Computed values

Within rev-vdW-DF2, an ordered monolayer of the amine C10H6F17N (R-NH2 → RNH2*, R = 1H,1H,2H,2H-perfluorodecyl) on ZrO2(-111) (monoclinic, clean surface) (remark: not checked against measurements; a small difference, which magnifies errors) is found to have a reaction energy ΔEr per molecule inserted into the monolayer (from 2.25 to 3.38 molecules/nm², negative if downhill) of -1.2 eV.
An ordered monolayer of the phosphonic acid C11H25O3P (R-PO(OH)2 → RPO3H* + ½ H2, R = undecyl) on (110) face of bare molybdenum was studied in rev-vdW-DF2 (remark: not checked against measurements; a small difference, which magnifies errors), where its reaction energy ΔEr per molecule inserted into the monolayer (from 3.58 to 4.09 molecules/nm², negative if downhill) equals -4.1 eV.
An ordered monolayer of the carboxylic acid C5H10O2 (R-COOH → RCOO* + H*, R = butyl, H* on a surface anion) on clean (1-102) facet of α-phase Al2O3 was studied in optB88-vdW on rev-vdW-DF2 geometries (remark: not checked against measurements; a small difference, which magnifies errors), where its reaction energy ΔEr per molecule inserted into the monolayer (from 2.74 to 4.11 molecules/nm², negative if downhill) equals -3.6 eV.
An ordered monolayer of the thiol C4H10S (R-SH → RS* + H*, R = butyl, H* on a surface anion) on bare rutile GeO2(110) was studied in r2SCAN+rVV10 on rev-vdW-DF2 geometries (remark: not checked against measurements; sensitive to the slab's thickness; a small difference, which magnifies errors; at one density or more, not every molecule is bonded to the surface; at one density or more, protons moved, so the layer isn't quite the equation's product), where its reaction energy ΔEr per molecule inserted into the monolayer (from 3.74 to 4.20 molecules/nm², negative if downhill) equals -0.3 eV.
Within r2SCAN+rVV10 on rev-vdW-DF2 geometries, an ordered monolayer of the amine C8H19N (R-NH2 → RNH2*, R = octyl) on bare RuO2(110) (remark: not checked against measurements; r2SCAN+rVV10's magnetism here may be an artefact; a small difference, which magnifies errors; at one density or more, without spin, though the layer may be magnetic) is found to have a reaction energy ΔEr per molecule inserted into the monolayer (from 2.55 to 3.40 molecules/nm², negative if downhill) of -1.9 eV and a reaction energy ΔEr per molecule inserted into the monolayer (from 3.40 to 5.10 molecules/nm², negative if downhill) of -1.1 eV.
An ordered monolayer of the alkyne C20H38 (R-C≡CH → RCC* + ½ H2, R = octadecyl) on (111) face of bare platinum was studied in BEEF-vdW on rev-vdW-DF2 geometries (remark: not checked against measurements; a small difference, which magnifies errors; at one density or more, includes a rearrangement of the surface), where its reaction energy ΔEr per molecule inserted into the monolayer (from 3.75 to 4.28 molecules/nm², negative if downhill) equals -1.0 eV and its reaction energy ΔEr per molecule inserted into the monolayer (from 4.28 to 5.00 molecules/nm², negative if downhill) equals 0.0 eV.
Within optB88-vdW on rev-vdW-DF2 geometries, an ordered monolayer of the phosphonic acid C7H9O3P (R-PO(OH)2 → RPO3H* + H*, R = benzyl, H* on a surface anion) on HfO2(001) (monoclinic, clean surface) (remark: not checked against measurements; the surface may rebuild to a lower form; a small difference, which magnifies errors; at one density or more, includes a rearrangement of the surface; at one density or more, protons moved, so the layer isn't quite the equation's product) is found to have a reaction energy ΔEr per molecule inserted into the monolayer (from 2.53 to 3.79 molecules/nm², negative if downhill) of -3.2 eV.
An ordered monolayer of the thiol C10H5F17S (R-SH → RS* + ½ H2, R = 1H,1H,2H,2H-perfluorodecyl) on (111) face of bare rhodium was studied in rev-vdW-DF2 (remark: not checked against measurements; a small difference, which magnifies errors), where its reaction energy ΔEr per molecule inserted into the monolayer (from 2.30 to 2.68 molecules/nm², negative if downhill) equals -3.2 eV and its reaction energy ΔEr per molecule inserted into the monolayer (from 2.68 to 3.22 molecules/nm², negative if downhill) equals -2.6 eV.
Within BEEF-vdW on rev-vdW-DF2 geometries, an ordered monolayer of the carboxylic acid C11H5F17O2 (R-COOH → RCOO* + ½ H2, R = 1H,1H,2H,2H-perfluorodecyl) on bare CoSi2(111), ending in a Si-Co-Si trilayer (remark: not checked against measurements; a small difference, which magnifies errors) is found to have a reaction energy ΔEr per molecule inserted into the monolayer (from 2.34 to 2.73 molecules/nm², negative if downhill) of -1.1 eV and a reaction energy ΔEr per molecule inserted into the monolayer (from 2.73 to 3.28 molecules/nm², negative if downhill) of -2.9 eV.
Within rev-vdW-DF2, an ordered monolayer of the thiol C6H6S (R-SH → RS* + ½ H2, R = phenyl) on (110) face of bare copper (remark: not checked against measurements; without the metal adatoms that real thiolates bind; a thicker slab binds a little more weakly; a small difference, which magnifies errors) is found to have a reaction energy ΔEr per molecule inserted into the monolayer (from 3.72 to 4.46 molecules/nm², negative if downhill) of -1.0 eV.
An ordered monolayer of the sulfonic acid C8H18O3S (R-SO3H → RSO3* + H*, R = octyl, H* on a surface anion) on bare GaN(10-10) was studied in optB88-vdW on rev-vdW-DF2 geometries (remark: not checked against measurements; a small difference, which magnifies errors), where its reaction energy ΔEr per molecule inserted into the monolayer (from 2.43 to 3.04 molecules/nm², negative if downhill) equals -5.2 eV and its reaction energy ΔEr per molecule inserted into the monolayer (from 3.04 to 4.06 molecules/nm², negative if downhill) equals -3.5 eV.
An ordered monolayer of the phosphonic acid C11H26NO3P (R-PO(OH)2 → RPO3H* + H*, R = 11-aminoundecyl, H* on a surface anion) on bare rutile SnO2(110) was studied in r2SCAN+rVV10 on rev-vdW-DF2 geometries (remark: not checked against measurements; sensitive to the slab's thickness; a small difference, which magnifies errors; at one density or more, not every molecule is bonded to the surface; at one density or more, a proton has passed between the heads, so the equation gives their average form), where its reaction energy ΔEr per molecule inserted into the monolayer (from 3.11 to 4.66 molecules/nm², negative if downhill) equals -2.2 eV.
An ordered monolayer of the alkyne C20H38 (R-C≡CH → RCC* + ½ H2, R = octadecyl) on (0001) face of bare cobalt was studied in optB88-vdW on rev-vdW-DF2 geometries (remark: not checked against measurements; a small difference, which magnifies errors), where its reaction energy ΔEr per molecule inserted into the monolayer (from 3.81 to 4.76 molecules/nm², negative if downhill) equals -4.0 eV and its reaction energy ΔEr per molecule inserted into the monolayer (from 4.76 to 5.44 molecules/nm², negative if downhill) equals -2.9 eV.
Within optB88-vdW on rev-vdW-DF2 geometries, an ordered monolayer of the alcohol C4H10O (R-OH → RO* + ½ H2, R = butyl) on (111) face of bare gold (remark: not checked against measurements; without the herringbone reconstruction; a small difference, which magnifies errors) is found to have a reaction energy ΔEr per molecule inserted into the monolayer (from 3.92 to 4.58 molecules/nm², negative if downhill) of 0.1 eV and a reaction energy ΔEr per molecule inserted into the monolayer (from 4.58 to 5.49 molecules/nm², negative if downhill) of 0.7 eV.
An ordered monolayer of the phosphonic acid C12H27O3P (R-PO(OH)2 → RPO3H* + ½ H2, R = dodecyl) on bare Ti(0001) was studied in r2SCAN+rVV10 on rev-vdW-DF2 geometries (remark: not checked against measurements; r2SCAN+rVV10's magnetism here may be an artefact; a small difference, which magnifies errors; at one density or more, a packing that reacted further is lower, so the layer may not last; at one density or more, without spin, though the layer may be magnetic), where its reaction energy ΔEr per molecule inserted into the monolayer (from 3.37 to 3.85 molecules/nm², negative if downhill) equals -4.6 eV.
Within BEEF-vdW on rev-vdW-DF2 geometries, an ordered monolayer of the alkene C20H40 (Ge-H* + R-CH=CH2 → Ge-CH2CH2R*, R = octadecyl) on H-passivated Ge(111) surface with one H per top-layer Ge (remark: not checked against measurements; a small difference, which magnifies errors) is found to have a reaction energy ΔEr per molecule inserted into the monolayer (from 3.61 to 4.81 molecules/nm², negative if downhill) of -2.2 eV.
Within optB88-vdW on rev-vdW-DF2 geometries, an ordered monolayer of the thiol C6HF5S (R-SH → RS* + ½ H2, R = pentafluorophenyl) on uncoated NiAl(110) substrate (remark: not checked against measurements; a small difference, which magnifies errors) is found to have a reaction energy ΔEr per molecule inserted into the monolayer (from 2.89 to 3.46 molecules/nm², negative if downhill) of -1.7 eV and a reaction energy ΔEr per molecule inserted into the monolayer (from 3.46 to 4.33 molecules/nm², negative if downhill) of -0.9 eV.
Within r2SCAN+rVV10 on rev-vdW-DF2 geometries, an ordered monolayer of the amine C6H7N (R-NH2 → RNH2*, R = phenyl) on (111) face of bare iridium (remark: not checked against measurements; a thicker slab probably binds a little more strongly; a small difference, which magnifies errors; at one density or more, not every molecule is bonded to the surface) is found to have a reaction energy ΔEr per molecule inserted into the monolayer (from 3.93 to 4.49 molecules/nm², negative if downhill) of -0.4 eV and a reaction energy ΔEr per molecule inserted into the monolayer (from 4.49 to 5.24 molecules/nm², negative if downhill) of -0.1 eV.
Within r2SCAN+rVV10 on rev-vdW-DF2 geometries, an ordered monolayer of the sulfonic acid C18H38O3S (R-SO3H → RSO3* + H*, R = octadecyl, H* on a surface anion) on uncoated MgO(100) substrate (remark: not checked against measurements; a small difference, which magnifies errors) is found to have a reaction energy ΔEr per molecule inserted into the monolayer (from 3.25 to 3.79 molecules/nm², negative if downhill) of -1.9 eV and a reaction energy ΔEr per molecule inserted into the monolayer (from 3.79 to 4.55 molecules/nm², negative if downhill) of -5.3 eV.
An ordered monolayer of the alcohol C10H5F17O (R-OH → RO* + H*, R = 1H,1H,2H,2H-perfluorodecyl, H* on a surface anion) on uncoated beta-Ga2O3(010) was studied in optB88-vdW on rev-vdW-DF2 geometries (remark: not checked against measurements; the uncoated surface has a lower, rebuilt form; a small difference, which magnifies errors; at one density or more, includes a rearrangement of the surface), where its reaction energy ΔEr per molecule inserted into the monolayer (from 1.46 to 2.91 molecules/nm², negative if downhill) equals -2.6 eV.
Within rev-vdW-DF2, an ordered monolayer of the thiol C7H8S (R-SH → RS* + ½ H2, R = benzyl) on (111) face of bare aluminum (remark: not checked against measurements; a thicker slab binds a little more weakly; a small difference, which magnifies errors) is found to have a reaction energy ΔEr per molecule inserted into the monolayer (from 3.63 to 4.15 molecules/nm², negative if downhill) of -1.4 eV and a reaction energy ΔEr per molecule inserted into the monolayer (from 4.15 to 4.84 molecules/nm², negative if downhill) of -1.4 eV.
Within r2SCAN+rVV10 on rev-vdW-DF2 geometries, an ordered monolayer of the alkyne C20H38 (R-C≡CH → RCC* + ½ H2, R = octadecyl) on bare Ta(110) (remark: not checked against measurements; a small difference, which magnifies errors) is found to have a reaction energy ΔEr per molecule inserted into the monolayer (from 3.72 to 4.35 molecules/nm², negative if downhill) of -5.6 eV and a reaction energy ΔEr per molecule inserted into the monolayer (from 4.35 to 5.21 molecules/nm², negative if downhill) of -5.3 eV.
Within rev-vdW-DF2, an ordered monolayer of the thiol C10H5F17S (R-SH → RS* + H*, R = 1H,1H,2H,2H-perfluorodecyl, H* on a surface anion) on bare rutile TiO2(110) (remark: not checked against measurements; sensitive to the slab's thickness; a small difference, which magnifies errors; at one density or more, protons moved, so the layer isn't quite the equation's product) is found to have a reaction energy ΔEr per molecule inserted into the monolayer (from 2.61 to 3.49 molecules/nm², negative if downhill) of -1.6 eV.
An ordered monolayer of the amine C8H19N (R-NH2 → RNH2*, R = octyl) on (111) face of bare nickel was studied in BEEF-vdW on rev-vdW-DF2 geometries (remark: not checked against measurements; a small difference, which magnifies errors), where its reaction energy ΔEr per molecule inserted into the monolayer (from 3.85 to 4.81 molecules/nm², negative if downhill) equals -1.6 eV.